With r²SCAN ΔSCF on r²SCAN+rVV10 geometries, we obtain for an S atom (in CH3O3S; bonded to 3 O and C) of the adsorbed product of the step OH* + MeSO3H → O3SMe* + H2O on monoclinic HfO2(-111) hydroxylated to 2.3 bridged and 2.3 terminal OH groups/nm² (adsorbed at an areal density of 0.76/nm²) (remark: not checked against measurements; the product may have lower forms) a core-level S 2p3/2 binding-energy shift (relative to S bonded to 3 O and C in gaseous MeSO3H) of -1.00 eV, an initial-state part of the S 2p3/2 shift (relative to S bonded to 3 O and C in gaseous MeSO3H) of 0.46 eV and a final-state (screening) part of the S 2p3/2 shift (relative to S bonded to 3 O and C in gaseous MeSO3H) of -1.46 eV.
Calculations on boron-doped wurtzite AlN, 25% of cation sites, column-ordered along the c direction (fully relaxed Al36B12N48 supercell) with r²SCAN+rVV10 yield a mean Bader charge of Al of 2.50 e, a mean Bader charge of B of 2.20 e and a mean Bader charge of N of -2.42 e.
With HSE06, we obtain for free-standing 1T-HfS2 monolayer with Hf at the S site (remark: not checked against measurements) a formation energy when neutral (from hcp Hf and α-S) of 5.58 eV, a formation energy when neutral (Hf-rich) of 2.92 eV and a formation energy when neutral (S-rich) of 10.90 eV.
With LAK on r²SCAN geometries, we obtain for an O atom (bonded to 1 Ga and 2 Zn; 2.78 Å from the defect) at interstitial H (charge -1; as H on metal; nearest metals In at 1.7 Å, Ga at 2.9 Å, In at 2.9 Å, Ga at 3.4 Å and Ga at 3.5 Å) in a-InGaZnO4 (low density, 5.53 g/cc) (remark: such values missed their lab check; a learned potential made the glass; usually not the lowest form at this charge; includes a lasting rearrangement of the glass) a quadrupole coupling C_Q of ¹⁷O of 5.56 MHz.
With r²SCAN-D4/SMD//B3LYP-D4 with 12 explicit outer waters, we obtain for the aqueous-phase reaction [Ni(C2H8N2)(H2O)4]²⁺ + C2H8N2 → [Ni(C2H8N2)2(H2O)2]²⁺ + 2 H2O (ligand, in any protonation state: ethylenediamine) (remark: the same calculation in ωB97M-V/SMD missed its lab check; the method's mean absolute error on like measurements is 1.9 log units; a structure keeps a stray imaginary mode) a log10 of the binding constant at 25 °C of 9.6.
With r2SCAN, we obtain for a Zn atom (neighbours O at 1.88, 1.91 and 1.96 Å; nearest metal Zn at 2.99 Å; 2.03 Å from the defect) at an O vacancy (charge +1; the missing O was bonded to 1 Ga and 2 Zn; nearest metals Ga at 1.7 Å, Zn at 1.9 Å, Zn at 2.0 Å, Ga at 3.1 Å and Zn at 3.2 Å) in amorphous Ga-Zn oxide (Ga:Zn = 1:5) (remark: not checked against measurements; a learned potential made the glass; the isotropic part lacks core polarization; this form is never the stable one in HSE06) an isotropic ⁶⁷Zn hyperfine coupling of 8.9 MHz, a principal ⁶⁷Zn hyperfine value (smallest in size) of 3.1 MHz, a principal ⁶⁷Zn hyperfine value (middle in size) of 5.9 MHz and a principal ⁶⁷Zn hyperfine value (largest in size) of 17.8 MHz.
Calculations on the reaction CH3N(CH2)CH2* → CH3N(CH)CH2* + H* on Al-terminated RuAl(100) with harmonic transition-state theory on rev-vdW-DF2 (remark: this method missed its lab check on barriers) yield a log10 of the forward rate constant in s⁻¹ (200 °C) of 2.3, a log10 of the forward rate constant in s⁻¹ (300 °C) of 4.3, a log10 of the forward rate constant in s⁻¹ (400 °C) of 5.8 and a log10 of the backward rate constant in s⁻¹ (300 °C, per site at unit coverages) of 8.6.
With LAK on r²SCAN geometries, we obtain for a Zn atom (bonded to 5 O; 3.83 Å from the defect) at an O vacancy holding two H (charge 0; as two H on metals; the missing O was bonded to 3 Ga; nearest metals Ga at 1.8 Å, Ga at 2.0 Å, Ga at 2.4 Å, Ga at 2.8 Å and Zn at 3.2 Å) in amorphous In-Ga-Zn oxide (In:Ga:Zn = 1:4:1) (remark: such values missed their lab check; a learned potential made the glass) a quadrupole coupling C_Q of ⁶⁷Zn of -8.4 MHz.
With ωB97M-V//ωB97X-D3(BJ), we obtain for the gas-phase electron-impact dissociative ionization TiF2(NH3) + e⁻ → F⁺ + TiF(NH3) + 2e⁻ (remark: not checked against measurements; a ground state's spin is unsure) a thermochemical threshold energy at 0 K of 24.16 eV.
With LDA, we obtain for the antipolar Pbca phase of HfO2 with Gd substituted on 6.25% of the cation sites and 1.56% of the O sites vacant for charge compensation (fully relaxed, single Hf30Gd2O63 SQS) (remark: not checked against measurements) a shortest edge of the pseudocubic cell of 4.984 Å, a middle edge of the pseudocubic cell of 5.027 Å and a longest edge of the pseudocubic cell of 5.193 Å.
With r²SCAN+rVV10//rev-vdW-DF2, we obtain for CH3NC(CH2)NCH2* → CH3NC(CH2)NCH* + H* on Ru(10-11) (remark: not checked against measurements) a reaction energy (each species adsorbed separately) of -0.44 eV.
With rev-vdW-DF2, we obtain for CH3C(CH)OH* → CH3C(CH)O* + H* on Ir(211) (remark: this method missed its lab check; the barrier may be too low, as DFT didn't follow the whole path) an activation barrier from the adsorbed reactant of 0.52 eV.
With HSE06, we obtain for a single Au atom adsorbed on free-standing pentagonal PdSe2 monolayer (remark: depends on the cell's size; not checked against measurements) a binding energy of the free neutral atom to the sheet (positive if bound) of 1.01 eV.
Calculations on the etch step (*N)3SiF + HF(g) + H2O(g) → (*N)2SiF2 + *NH + H2O(g) (HF breaking the Si-N back bond, with H2O as the proton's relay) on a-Si3N4 surface model with 4.3 NH2 sites and 4.3 NH sites per nm² (at the Si atom initially bonded to one F (1.61 Å) and three N (1.74, 1.74, 1.75 Å), 1.74 Å bond cleaved, 1.16 nm² surface cell) with rev-vdW-DF2//r²SCAN+rVV10 (remark: not checked against measurements; its edge-sharing tetrahedra may be unusually reactive; one patch of a glass that a learned potential made; one site of one small amorphous model; the surface is metastable, as it has a lower form) yield a reaction energy (from the separated reactants to the separated products) of -1.03 eV, a reaction energy (from the separated reactants to the adsorbed products, before desorption) of -1.67 eV and a desorption energy of the gaseous product of 0.63 eV.
With ωB97M-V//ωB97X-D3(BJ), we obtain for SiH3 neutral loss (Se(SiH3)2⁻ → Se(SiH3)⁻, gas phase) (remark: not checked against measurements; the ion is at best metastable) a dissociation energy at 0 K of 0.63 eV.
Calculations on an isolated pair of neutral Pd and W atoms (lowest electronic state found, spin-unrestricted) with scalar-relativistic MP2 (remark: unlike r2SCAN's) yield a net number of unpaired spins (1.6 Å apart) of 2.